First-principles data

[r2SCAN+rVV10] a shorted capacitor of polar (Pca21) Hf0.5Zr0.5O2 (001) between O-ended IrO2(100) electrodes, 8 cation planes thick, ordered alloy, rutile IrO2 strained to fit the film, abrupt single-domain model, polarization counted from cubic fluorite, polarized from bottom to top, with one O vacancy in the outermost layer at the top interface, one per 79 Å², neutral cell (remark: not checked against measurements; the film became distorted at an interface): distance from the emptied site to the nearest O (after relaxation) = 2.48 Å, distance from the emptied site to the nearest Ir (after relaxation) = 1.41 Å, distance from the emptied site to the nearest Hf (after relaxation) = 1.76 Å